DFT results

crystal  symmetry  theory  remark  electron effective mass m* [m0]
Ba2PtO4  Pbam  PBEsol  doubtful  6.64
Rb2K2Sr3CaBi4  Fmm2  PBEsol  -  0.15
Bi2S2Se  R-3m  rVV10  -  0.16
KCdTlCl6  P312  MS-PBEl  -  1.13
Cs2NaTaTeSe3  Cm  r2SCAN  -  0.89
vacancy-ordered double perovskite Rb2TeBr6  Fm-3m  r2SCAN  -  0.41
LaCoH6  R-3m  r2SCAN  -  0.74
ScGe2TaO8  I-4m2  SCAN  -  1.33
BiSbSe2Te  Cm  optB86b-vdW  -  0.30
Ba3Se2Te  P-3m1  WC  -  0.40
Ba4BiP3O10  P1  PBEsol  doubtful  1.51
BaMgSe2  Cmcm  PBEsol  -  0.44